Calculated properties

At the DD-PBE0 level, GaNbO₄ (C2/m) ((001) biaxial strain, ε∥ = +1.5%, ε⊥ = 0) shows a calculated band gap of 5.68 eV.

According to BEEF-vdW, InFBrI (R3m) has a lowest optical phonon at the zone centre (negative if imaginary) of 33.03 cm⁻¹.

According to DFT-r2SCAN, Ca2Mg2Se3S (Amm2) (remark: doubtful: the cell and its end members may not have kept one structure) has an energy of mixing from CaMgS2 and CaMgSe2 in the Cmcm structure of 5.407 meV/atom.

At the DFT-r2SCAN level, Na₂SrI₄ (C2/m) shows a mean distance from the Na site to its 4 nearest neighbours of 3.156 Å.

At the DFT-HSE06 level, ordered PtSi₀.₇₅Ge₀.₂₅ (R3m) shows a formation energy of -0.59 eV/atom.

At the GFN1-xTB (tight binding) level, ordered Sn₀.₁₂₅Si₀.₃₇₅Ge₀.₅ (Pm) shows a highest zone-centre vibration of the computed cell of 442.0 cm⁻¹ and an energy of mixing from SnGe and SiGe in the Pmna structure of 6.863 meV/atom.

According to PET-OMAD-S (machine-learned potential), HfNb₃ (P4/mmm) (remark: without LO-TO splitting) has a highest zone-center phonon frequency of 190 cm-1.

At the DFT-HSE06 level, AgHg₂BSe₄ (I4̄) (ε_biax = +0.8% in the (001) plane) shows a calculated band gap of 0.62 eV.